Task: estimate the HSE06 result for wolframite-type GaTaO4 in P2/c (+1% biaxial strain in the (010) plane).
Answer: longest O–X distance (X = first-shell neighbor) 2.116 angstrom and strain component in the direction normal to (010) -0.898 %